Calculated properties

formula	symmetry	system	method	result
ruthenium monosilicide (RuSi)	Pm-3m, no. 221	randomly distributed Ru vacancies, 6% of Ru sites, equivalent to 2.8 per 100 total lattice sites	DFT-PBEsol	closest Ru···Ru contact 2.86 Å; d_min(Ru–Si) 2.43 Å; closest Si···Si contact 2.63 Å
ruthenium monoaluminide (RuAl)	Pm-3m, no. 221	randomly distributed Ru vacancies, 24% of Ru sites, equivalent to 11.8 per 100 total lattice sites	DFT-PBEsol	closest Ru···Ru contact 2.87 Å; d_min(Ru–Al) 2.43 Å; closest Al···Al contact 2.82 Å
Ru-Al compound Ru2Al3	I4/mmm, no. 139	randomly distributed substitutional Ru on Al sites, 5% of Al sites, equivalent to 3.0 per 100 total lattice sites	DFT-PBEsol	closest Ru···Ru contact 2.43 Å; d_min(Ru–Al) 2.48 Å; closest Al···Al contact 2.66 Å